Simulation summary

Task: estimate the r2SCAN meta-GGA result for HfZrSb in P4/nmm.
Answer: volume 22.2 Å3/atom

Task: estimate the r2SCAN+U result for CaMnSnO4 in Pmc2_1.
Answer: volume 12.0 Å3/atom